Simulation summary

crystal	space group	case	method	remark	result	expt.
Ti2GaC MAX phase	P63/mmc	Hf substituting for Ti, 1 in 16	r²SCAN	-	density of states within about 0.4 eV of the Fermi level 0.352 states/eV per atom	-
NbW₂S₃Te₃	#8	arsenic replacing sulfur (site 2 of 3), substitution level 1/9	BEEF-vdW	-	density of states within about 0.4 eV of the Fermi level 0.358 states/eV per atom	-
Ti₂CrZn	#123	-	r²SCAN	-	density of states within about 0.4 eV of the Fermi level 0.974 states/eV per atom	-
La3Pt2Si4	C2/m	neutral Si interstitial, 27-atom cell	r²SCAN+SOC	-	density of states within about 0.4 eV of the Fermi level 0.493 states/eV per atom	-
Mg₄Pt₂PdAg	#166	-	BEEF-vdW	-	density of states within about 0.4 eV of the Fermi level 0.331 states/eV per atom	-
CoAuIn3	P3m1	neutral Co-on-In antisite (8-fold site), 30-atom cell	PBEsol	doubtful: the average over energy may be far from the value at the Fermi level itself, and can even change the other way	density of states within about 0.4 eV of the Fermi level 0.532 states/eV per atom	-
L12 Ni₃Fe	-	-	PBEsol	-	density of states within about 0.4 eV of the Fermi level 0.863 states/eV per atom; spin polarisation near the Fermi level -59.82 %; largest spin moment on one atom 2.871 μB	ordered moment 2.97 μB (Cu3Au type, for Fe, ordered, neutron diffraction)
Ba₂AgIn₂	#12	thallium replacing indium (3-fold site), substitution level 1/12	r²SCAN+D3(BJ)	-	density of states within about 0.4 eV of the Fermi level 0.531 states/eV per atom	-